First-principles data

## amorphous InGaZnO$_4$ (a-InGaZnO$_4$), O atom (bonded to 1 In and 3 Zn; 3.74 Å from the defect) at an O vacancy holding one H (charge -1; as H on metal; the missing O was bonded to 1 In and 3 Zn; nearest metals Zn at 1.7 Å, Zn at 1.9 Å, Zn at 2.6 Å, In at 3.1 Å and Ga at 3.3 Å)
DFT-r2SCAN results
remark: such values missed their lab check; a learned potential made the glass; metals trap two of the electrons, and in HSE06 such forms are almost never as stable as charge +1
C_Q(¹⁷O): -2.37 MHz
asymmetry η$_Q$ of the quadrupole coupling tensor: 0.73